At the SevenNet-l3i5 (machine-learned potential) level, a neutral magnesium monovacancy (V(Mg)) in Ga₂Ir₄MgSc (P4/mmm, no. 123) (32-atom supercell, referenced to the pure elements) shows an energy of formation of 2.28 eV.
According to PBEsol, a neutral Si vacancy in V6WSi (Pm-3) (32-atom cell, from the pure elements) has an energy of formation of 5.35 eV.
At the r2SCAN+D3(BJ) level, a neutral indium monovacancy (V(In)) in Ba₂InLuSe₅ (P2₁, no. 4) (36-atom supercell, referenced to the pure elements) shows an energy of formation of 3.79 eV.
At the HSE06 level, a neutral vanadium monovacancy (v(V)) (site 1 of 2) in MoN₄TiV₂ (P3m1, no. 156) (32-atom supercell, referenced to the pure elements) (remark: doubtful: it includes the strain energy of another functional's geometry) shows an energy of formation of 4.96 eV.
At the r2SCAN level, a neutral gallium monovacancy (V(Ga)) (site 2 of 3) in AsGaInP (Pm, no. 6) (24-atom supercell, referenced to the pure elements) (remark: doubtful) shows an energy of formation of 3.53 eV.
At the SevenNet-0 (machine-learned potential) level, a neutral Ni vacancy in TaNi4P2 (P42/mnm) (28-atom cell, from the pure elements) shows an energy of formation of 0.34 eV.
According to optPBE-vdW, a neutral Ta-on-W antisite (next to 1 Mo and 7 Ta) in Ta5W6Mo (Immm) (24-atom cell, from the pure elements) (remark: doubtful: it includes the strain energy of another functional's geometry) has an energy of formation of 0.29 eV.
At the r2SCAN level, a neutral rhodium monovacancy (V(Rh)) (11-fold site) in HfP₃Rh₆Si (P-6, no. 174) (33-atom supercell, referenced to the pure elements) shows an energy of formation of 1.81 eV.
According to optB88-vdW, neutral silicon on the iridium site (Si(Ir)) in IrSiSr (P4/nmm, no. 129) (24-atom supercell, referenced to the pure elements) has an energy of formation of 2.48 eV.
According to LDA, neutral vanadium on the aluminum site in AlCuV (I4mm, no. 107) (27-atom supercell, referenced to the pure elements) (remark: doubtful: it includes the strain energy of another functional's geometry) has an energy of formation of 0.87 eV.
At the SG4 level, neutral selenium on the sulfur site (Se(S)) (site 4 of 6) in MoS₃SeTa (P3m1, no. 156) (36-atom supercell, referenced to the pure elements) (remark: doubtful: it includes the strain energy of another functional's geometry) shows an energy of formation of 0.20 eV.
According to r2SCAN, a neutral native aluminum interstitial (Alᵢ) in AlGa₇N₆P₂ (P3m1, no. 156) (48-atom supercell, referenced to the pure elements) has an energy of formation of 1.14 eV.
At the HSE06 level, neutral antisite Cu on the B sublattice (site 2 of 4) in Li6CuB4O10 (P1, #1) (42-atom cell, chemical potentials of the pure elements) (remark: doubtful: it includes the strain energy of another functional's geometry) shows an energy of formation of 6.80 eV.
According to r2SCAN, a neutral native germanium interstitial (Geᵢ) in Ge₁₁Sn (C222, no. 21) (Sn-rich environment, 24 atoms per supercell) (remark: doubtful) has an energy of formation of 3.85 eV.
According to r2SCAN, a neutral titanium monovacancy (V(Ti)) (site 2 of 3) in Ge₅Ni₂Pt₃Ti₅ (C2, no. 5) (30-atom supercell, referenced to the pure elements) has an energy of formation of 4.28 eV.
At the HSE06 level, a neutral molybdenum monovacancy (v(Mo)) in Mo₂O₁₀RuV (P4, no. 75) (28-atom supercell, referenced to the pure elements) (remark: doubtful: it includes the strain energy of another functional's geometry) shows an energy of formation of 9.61 eV.
According to MACE-MPA-0 (machine-learned potential), a neutral scandium monovacancy (V(Sc)) (site 2 of 3) in As₄Sc₅Se (Immm, no. 71) (30-atom supercell, referenced to the pure elements) has an energy of formation of 3.87 eV.
According to rVV10, a neutral sulfur monovacancy (V(S)) (next to 2 Sn and 1 Ti) in S₆SnTaTi (Cm, no. 8) (27-atom supercell, referenced to the pure elements) has an energy of formation of 1.00 eV.
At the LDA level, neutral silver on the lithium site (Ag(Li)) in AgIr₂LiO₆ (R3, no. 146) (40-atom supercell, referenced to the pure elements) (remark: doubtful: it includes the strain energy of another functional's geometry) shows an energy of formation of 3.74 eV.
According to PBEsol, a neutral tantalum monovacancy (V(Ta)) in InTa₃ (Pm-3n, no. 223) (Ta-rich environment, 32 atoms per supercell) has an energy of formation of 1.94 eV.
At the r2SCAN level, a neutral Pd-on-Ni antisite (6-fold site) in PdNi5Se8 (I-4m2) (28-atom cell, from the pure elements) shows an energy of formation of 0.19 eV.
According to vdW-DF-cx, neutral zinc on the cobalt site (Zn(Co)) in CoGa₂Sc₄Zn (R-3m, no. 166) (32-atom supercell, referenced to the pure elements) (remark: doubtful: it includes the strain energy of another functional's geometry) has an energy of formation of -0.55 eV.
At the HSE06 level, a neutral Al vacancy (14-fold site) in Ru3CoNi2Al6 (I4/mmm) (24-atom cell, from the pure elements) (remark: doubtful: it includes the strain energy of another functional's geometry) shows an energy of formation of 4.34 eV.
At the HSE06 level, a neutral oxygen monovacancy (V(O)) (site 2 of 3) in CaNbO₆Sr₂ (P2₁/c, no. 14) (40-atom supercell, referenced to the pure elements) (remark: doubtful: it includes the strain energy of another functional's geometry) shows an energy of formation of -2.35 eV.
At the HSE06 level, a neutral germanium monovacancy (V(Ge)) in Ca₂GePt₂ (Fdd2, no. 43) (30-atom supercell, referenced to the pure elements) (remark: doubtful: it includes the strain energy of another functional's geometry) shows an energy of formation of 2.38 eV.
At the HSE06 level, neutral gallium on the gold site (Ga(Au)) (site 2 of 4) in Au₄Ga₃Sn₃ (P3m1, no. 156) (40-atom supercell, referenced to the pure elements) (remark: doubtful: it includes the strain energy of another functional's geometry) shows an energy of formation of 0.64 eV.
At the PBEsol level, a neutral interstitial nitrogen atom (Nᵢ) in Ag₃Sc₂ (I4/mmm, no. 139) (Sc-rich environment, 25 atoms per supercell) shows an energy of formation of -1.72 eV.
At the HSE06 level, a neutral nitrogen monovacancy (V(N)) (site 5 of 8) in Ga₂In₃N₈Y₃ (Pm, no. 6) (32-atom supercell, referenced to the pure elements) (remark: doubtful: it includes the strain energy of another functional's geometry) shows an energy of formation of 2.10 eV.
At the PET-OMAD-S (machine-learned potential) level, a neutral native antimony interstitial (Sbᵢ) in FeNiSb₆ (C2/m, no. 12) (32-atom supercell, referenced to the pure elements) shows an energy of formation of 0.86 eV.
At the PBEsol level, neutral tungsten on the niobium site (W(Nb)) in NbW₃ (P4₂/mmc, no. 131) (Nb-rich environment, 32 atoms per supercell) shows an energy of formation of 0.01 eV.
At the HSE06 level, a neutral germanium monovacancy (V(Ge)) (site 2 of 3) in Ge₃S₂Se₂Sn (R3m, no. 160) (32-atom supercell, referenced to the pure elements) (remark: doubtful: it includes the strain energy of another functional's geometry) shows an energy of formation of -0.06 eV.
At the r2SCAN level, a neutral rhodium monovacancy (V(Rh)) in In₄Pd₂Rh (I4/mmm, no. 139) (28-atom supercell, referenced to the pure elements) shows an energy of formation of 0.89 eV.